Computed values

Calculations on the reaction BHI2* → BHI* + I* on Mo(321) with rev-vdW-DF2 (remark: this method missed its lab check; no saddle, as the path falls straight to the products; further bonds break past the saddle) yield an E_a along the proposed path (from the adsorbed reactant) of 0.01 eV and a highest energy on the proposed pathway, relative to the vapor-phase reactant of -1.39 eV.
Calculations on the elementary step CH3CH(CH3)C(CH3)CH3* + * → CH3C(CH3)C(CH3)CH3* + H* on Ru(0001) with optB88-vdW//rev-vdW-DF2 (remark: the same calculation in rev-vdW-DF2 missed its lab check; no saddle, as the path falls straight to the products) yield an E_a along the proposed path (from the adsorbed reactant) of 0.26 eV.